Computed values

We ran DFT-PBEsol on Ga7BAs4Sb4 (Amm2) and found that its computed highest occupied to lowest unoccupied eigenvalue gap is 0.000 eV.
When Al6 Cu2 Ir1 Pt1 (Cm) is calculated with SevenNet-l3i5 (machine-learned potential), the volume per atom is 15.6 Å³/atom.
We ran DFT (r2SCAN) on Ni substituting for Cu in MgCu2In (P63/mmc) (1 in 12) and found that its energy of substitution is -0.06 eV.
We ran DFT-PBEsol on Ba1 Li2 S1 Se2 Si1 Te1 (Cm) and found that its compression modulus is 35 GPa.